{"formula": "KNbO3", "sg": "Amm2", "case": "Si substituting for O (6-fold site), 1 in 18", "xc": "HSE06", "calculated HOMO-LUMO gap [eV]": 1.294, "net μ_spin per cell [μ_B]": 2}
{"formula": "InCu3Ga4O8", "sg": "Pmm2", "case": "Si substituting for Ga (site 1 of 2), 1 in 8", "xc": "LDA", "calculated HOMO-LUMO gap [eV]": 0.000}
{"formula": "Ge7Si7C2", "sg": "P1", "case": "B substituting for C (next to 4 Si), 1 in 4", "xc": "BEEF-vdW", "calculated HOMO-LUMO gap [eV]": 0.000}
{"formula": "Ga2AsSb", "sg": "P1", "xc": "SOGGA", "calculated HOMO-LUMO gap [eV]": 0.000}
{"formula": "In7P2As2Sb3", "sg": "I-4m2", "case": "neutral As self-interstitial (As_i), 28-atom cell", "xc": "r2SCAN", "calculated HOMO-LUMO gap [eV]": 0.000}
{"formula": "Sn7Si5", "sg": "Pm", "case": "Mn replacing Si (Mn_Si) (site 4 of 5), 1 in 10", "xc": "HSE06", "remark": "doubtful: the moment doesn't fit the electron count, so bands are partly filled on this k-mesh", "calculated HOMO-LUMO gap [eV]": 0.000, "net μ_spin per cell [μ_B]": 3.75, "maximum spin magnetic moment on a single atom [μ_B]": 4.218}
{"formula": "VMoF6", "sg": "R-3", "case": "neutral antisite Mo on the vanadium sublattice (Mo_V), 32-atom cell", "xc": "r2SCAN+rVV10", "calculated HOMO-LUMO gap [eV]": 0.331}
{"formula": "KCdBiCl6", "sg": "P312", "case": "neutral Cl self-interstitial (Cl_i), 27-atom cell", "xc": "DD-r2SCANH", "calculated HOMO-LUMO gap [eV]": 4.337, "net μ_spin per cell [μ_B]": 1, "maximum spin magnetic moment on a single atom [μ_B]": 0.459}